Task: estimate the LAK on r2SCAN geometries result for a Ga atom (bonded to 4 O; 2.55 Å from the defect) at interstitial H (charge -1; as H on metal; nearest metals Ga at 1.6 Å, Ga at 1.8 Å, Ga at 2.6 Å, Zn at 2.7 Å and Zn at 3.4 Å) in a-InGaZnO₄ at a low density of 5.24 g/cm³ (remark: such values missed their lab check; a learned potential made the glass; usually not the lowest form at this charge; the sign means little, as η is near 1).
Answer: quadrupole coupling C_Q of ⁷¹Ga 6.2 MHz